Compound, Space group, Method, Ionisation energy by DD-RSH-CAM [eV], Electron affinity by DD-RSH-CAM [eV]
(0001)-oriented CaTh2N3F surface, R-3m, "DD-RSH-CAM, as a correction to r²SCAN+rVV10", 3.61, 0.99